Calculated properties

Compound & Symmetry & System & Functional & Remark & Smallest-magnitude principal value of the ¹⁷O hyperfine tensor [MHz] & Principal component of A(¹⁷O) with the second-largest magnitude [MHz] & Largest-magnitude principal value of the ¹⁷O hyperfine tensor [MHz] & Core contribution to the ¹⁷O Fermi contact term [MHz] \\
\hline
monoclinic zirconium dioxide & - & Zr vacancy defect (VZr), charge -3, spin 1/2, about C1 symmetry, nucleus: O with 2 Zr at 1.92 to 1.96 Å, 2.86 Å from the atom with the most spin & DFT-HSE06 & this charge is never the stable one & -1.24 & -1.75 & -8.98 & 1.73 \\
rutile stannic oxide & P4$_2$/mnm & O vacancy defect (VO), charge +1, spin 1/2, about C2v symmetry, nucleus: O with 3 Sn at 2.05 to 2.12 Å, 2.05 Å from the atom with the most spin & DFT-HSE06 & - & -104 & -106 & -137 & 6.18 \\
InGaZnO$_4$ (IGZO) & P2/m & Ga vacancy defect (VGa), Ga and Zn ordered in rows, charge 0, spin 1/2, about C1 symmetry, nucleus: O with 1 Zn at 1.99 Å and 3 In at 2.15 to 2.18 Å, 2.8 Å from the atom with the most spin & DFT-HSE06 & the state is in doubt & -4.12 & 6.62 & 7.41 & 2.69 \\
β-Ga2O3 & C2/m & C on O's site next to F on O's site, charge 0, spin 1/2, on the O site with 3 Ga at a mean 1.91 Å and the O site with 3 Ga at a mean 1.87 Å, about C1 symmetry, nucleus: O with 3 Ga at 1.84 to 1.95 Å, 2.81 Å from the atom with the most spin & DFT-HSE06 & this charge is never the stable one & -20.5 & -20.6 & -39.5 & 4.82 \\
m-hafnia & - & Cr substitutional on Hf (CrHf), charge +1, spin 1/2, about C1 symmetry, nucleus: O with 1 Cr at 2.07 Å and 3 Hf at 2.17 to 2.29 Å, 2.07 Å from the atom with the most spin & DFT-HSE06 & - & 0.60 & -6.35 & 8.83 & -1.51 \\
sinoite (disilicon dinitride oxide) & - & silicon–nitrogen divacancy (VSi–VN), charge 0, spin 1/2, about C1 symmetry, nucleus: O with 2 Si at 1.63 Å, 2.62 Å from the atom with the most spin & DFT-HSE06 & - & 0.47 & 0.50 & -22.5 & 6.09 \\
alpha-aluminum oxide & - & Fe interstitial (Fe$_{\mathrm{i}}$), charge -1, spin 1/2, about C1 symmetry, nucleus: O with 4 Al at 1.87 to 1.98 Å, 2.53 Å from the atom with the most spin & DFT-HSE06 & this charge is never the stable one & -18.0 & -18.7 & -26.9 & 1.64 \\
zinc blende Si$_{0.5}$Ge$_{0.5}$ & F$\bar{4}$3m & O-H pair (O$_{\mathrm{i}}$–H$_{\mathrm{i}}$), an ordered alloy, charge 0, spin 1/2, about Cs symmetry, nucleus: O with 1 Si at 1.63 Å and 1 Ge at 1.85 Å, part of the defect, 2.6 Å from the atom with the most spin & DFT-HSE06 & this charge is never the stable one & -80.2 & -80.5 & -91.0 & 1.14 \\
quartz (silicon dioxide) & P3$_2$21 & H-B pair (H$_{\mathrm{i}}$–B$_{\mathrm{Si}}$), charge +1, spin 1/2, about C1 symmetry, nucleus: O with 1 B at 1.41 Å and 1 Si at 1.65 Å, 2.24 Å from the atom with the most spin & DFT-HSE06 & HSE06, which gave the structure, may spread the hole too far & 28.6 & 29.1 & -129 & 44.2 \\
bixbyite In2O3 & Ia-3 & N on O's site next to interstitial F, charge -1, spin 1/2, about C1 symmetry, nucleus: O with 4 In at 2.17 to 2.21 Å, 2.8 Å from the atom with the most spin & DFT-HSE06 & a lower, rearranged state exists & -5.22 & -5.57 & -24.9 & 5.19 \\
MgO (magnesia) & Fm$\bar{3}$m & oxygen–magnesium divacancy (VO–VMg), charge -1, spin 1/2, about C4v symmetry, nucleus: O with 5 Mg at 1.99 to 2.06 Å, 4.81 Å from the atom with the most spin, mean of 4 alike & DFT-HSE06 & - & -6.42 & -6.42 & -11.3 & 1.08 \\
cubic yttria & - & Y vacancy defect (VY), charge +2, spin 3/2, on the Y site with 6 O at a mean 2.28 Å, about C2 symmetry, nucleus: O with 3 Y at 2.17 to 2.23 Å, 3.13 Å from the atom with the most spin, mean of 2 alike & DFT-HSE06 & the state is in doubt; the ground state is unsure & 0.49 & -0.51 & -7.75 & 2.63 \\
ordered Hf$_{0.5}$Zr$_{0.5}$O$_2$ & Pc & H-H pair (H$_{\mathrm{i}}$–H$_{\mathrm{i}}$), polar orthorhombic phase, Hf and Zr in alternate (001) planes, charge -1, spin 1/2, about C1 symmetry, nucleus: O with 1 H at 2.02 Å, 2 Hf at 2.06 to 2.07 Å and 1 Zr at 2.25 Å, 2.25 Å from the atom with the most spin & DFT-HSE06 & this charge is never the stable one & -12.4 & -12.7 & -22.3 & 1.75 \\
wurtzite zinc(II) oxide & - & Co substitutional on Zn (CoZn), charge +1, spin 2, about Cs symmetry, nucleus: O with 1 Co at 1.86 Å and 3 Zn at 2.02 to 2.06 Å, 1.86 Å from the atom with the most spin & DFT-HSE06 & - & -9.17 & -12.8 & -21.6 & 7.11 \\
rutile titania & P4$_2$/mnm & vacancy-Al pair (VO–AlTi), charge 0, spin 1/2, about C1 symmetry, nucleus: O with 1 Al at 1.76 Å and 2 Ti at 1.84 to 2.01 Å, 2.01 Å from the atom with the most spin & DFT-HSE06 & - & 1.88 & 5.04 & 6.59 & -0.28 \\
HfSiO$_4$ (hafnium orthosilicate) & I4$_1$/amd & oxygen divacancy (VO–VO), charge -1, spin 1/2, about C1 symmetry, nucleus: O with 1 Si at 1.62 Å and 2 Hf at 2.23 to 2.27 Å, 2.27 Å from the atom with the most spin & DFT-HSE06 & this charge is never the stable one & -18.2 & -18.6 & -23.2 & 0.69 \\